Compound & Case & Functional & Remark & Overall energy of reaction per atom etched [eV] \\
\hline
Co(0001) with one atom added on the surface & reaction Co* + Hacac(g) → Co(acac)(g) + 0.5 H2(g) at the added Co atom (originally bonded to 3 Co), simulation cell with a 1.31 nm² cross-section parallel to the surface & r2SCAN+rVV10 & not checked against measurements & 2.04 \\